Calculations on Sc3Ir4Zn (#123) with r2SCAN yield a mean atoms-in-molecules (AIM) charge on Sc of 1.63 e, a mean atoms-in-molecules (AIM) charge on Ir of -1.35 e and a mean atoms-in-molecules (AIM) charge on Zn of 0.53 e.

With r2SCAN shifted to the HSE06 gap, we obtain for MgHgZn2S4 (#121) a theoretical absorption onset relative to the band gap of 0.03 eV, a direct optical absorption onset E_onset at 10 μm⁻¹ of 3.65 eV, a direct optical absorption coefficient α at λ = 589 nm of 0.00 per μm and an ideal solar conversion efficiency of a 0.5 micron thick PV cell without phonon-assisted absorption of 8.4 %.

With r2SCAN, we obtain for Cs3SrZn2F9 (#164) a me* (∥ ab) of 0.48 m_0 and a conduction-band effective mass along c of 0.59 m_0.

Calculations on perovskite sodium iron trifluoride with r2SCAN+U yield a convex hull distance ΔE_hull of 0.0 meV/atom and a mass per unit volume of 3.72 g/cm^3.

With r2SCAN, we obtain for Zr2NiSn (#11) a V/N of 20 Å^3/atom.

Calculations on CsYGeCl6 (#149) with r2SCAN+rVV10 yield a magnitude of the Cl quadrupole coupling constant of 10.1 MHz and a highest Cl NQR frequency of 5.75 MHz.

Calculations on Ba2Ag3AuIn4 (#115) with r2SCAN yield a worst-axis resistivity scaling figure of merit ρ0 × λ of 48.1 ×10⁻¹⁶ Ω m².

With r2SCAN, we obtain for La2AgAu3In4 (P-4m2) a plasma frequency ωp of 4.67 eV, an RMS Fermi velocity of 6.07 ×10⁵ m/s, a figure of merit ρ0λ of 14.8 ×10⁻¹⁶ Ω m², a minimum unscreened plasma frequency of 4.15 eV, a max. plasma freq. of 4.91 eV and a ρλ product along the best axis of 13.1 ×10⁻¹⁶ Ω m².

Calculations on Hf2TiIn (P4/mmm) with r2SCAN yield a ratio of absorption cross-section to particle volume for a small sphere suspended in water at wavelengths of 400 to 700 nm of 16 μm²/μm³ and a ratio of absorption cross-section to particle volume for a small sphere suspended in water at wavelengths of 700 to 1350 nm of 4.8 μm²/μm³.

Calculations on strontium metatantalate (#162) with r2SCAN yield a m*_DOS (electrons) of 4.3 m_0, a Nc at 300 K of 2.2e+20 cm⁻³, a splitting between the lowest and second-lowest conduction bands of 0.05 eV, a hole effective mass mh* of 2.9 m_0, a m*_DOS,h of 9.5 m_0 and a VB effective density of states at 300 K of 7.3e+20 cm⁻³.

With r2SCAN, we obtain for ZrNiSb (Pnma) a per-atom electron population of the occupied Sb(5p) states of 3.7 and a Sb 5p-band center vs. EF (occupied states) of -4.33 eV.

With r2SCAN, we obtain for Ca2Ni4InSn3 (#115) a mean atoms-in-molecules (AIM) charge on Ca of 1.42 e, a mean atoms-in-molecules (AIM) charge on Ni of -0.60 e, a mean atoms-in-molecules (AIM) charge on In of 0.08 e and a mean atoms-in-molecules (AIM) charge on Sn of -0.18 e.